Q: What does LAK on r²SCAN geometries give for an O atom (bonded to 1 In and 3 Zn; 3.86 Å from the defect) at an O vacancy holding two H (charge +2; as one H on metal and a hydroxyl; the missing O was bonded to 2 In and 2 Zn; nearest metals Zn at 1.9 Å, Zn at 1.9 Å, In at 2.6 Å, In at 2.9 Å and Zn at 3.3 Å) in a-In-Zn-O (cation ratio In:Zn = 1:5) (remark: such values missed their lab check; a learned potential made the glass)?
A: The ¹⁷O quadrupole coupling constant (C_Q) is 1.65 MHz.

Task: estimate the r²SCAN ΔSCF result for an O atom (neighbours Ga at 1.91 Å (which has 4 O), Ga at 1.98 Å (5 O), In at 2.27 Å (6 O), In at 2.40 Å (3 O); 2.51 Å from the defect) at an O vacancy with one H 2.6 Å away (charge -1; as H on metal; the missing O was bonded to 2 In and 1 Ga; the metals nearest to the vacant site are In at 1.4 Å, In at 1.9 Å, Ga at 2.2 Å, In at 3.4 Å and In at 3.4 Å) in a-In-Ga-O (cation ratio In:Ga = 2:1) (remark: not checked against measurements; a learned potential made the glass; metals trap two of the electrons, and in HSE06 such forms are almost never as stable as charge +1; without the cell's charged background, about 0.2 eV higher per unit of positive charge).
Answer: core-electron binding energy shift ΔCEBE of O 1s from the O mean in the defect-free film 0.30 eV

Q: What does HSE06 give for Hf on Al's site next to Si on Al's site in wurtzite AlN (P63mc) (charge +1, spin 1/2, about C1 symmetry, nucleus: N with 1 Si at 1.73 Å, 2 Al at 1.92 to 1.94 Å and 1 Hf at 2.13 Å, 2.13 Å from the atom with the most spin) (remark: sensitive to the k-mesh)?
A: The nitrogen-14 hyperfine interaction tensor eigenvalue closest to zero is 8.71 MHz, the principal component of A(¹⁴N) with the second-largest magnitude is 8.92 MHz, the largest-magnitude principal value of the ¹⁴N hyperfine tensor is 12.9 MHz and the core polarisation term of the ¹⁴N isotropic HFCC is -0.42 MHz.

Task: estimate the RPBE on rescaled r²SCAN geometries result for a freestanding 0.71-nm-thick (0001)-oriented thin film of tungsten monocarbide (P-6m2, No. 187) (5 atomic layers thick, W-terminated top and bottom, top side covered with 6.8 ordered O adatoms per nm², current in the [1-100] direction at 300 K) (remark: not checked against measurements).
Answer: ballistic conductance per unit width G/W 4.22 G₀/nm, G_ballistic/A 0.458 ×10¹⁵ S/m², ballistic conductance per unit area relative to bulk 1.67, bulk-normalized conductivity (CRTA, same τ as bulk) 1.56 and ballistic conductance normalized to the clean-film value in the same crystallographic direction 0.817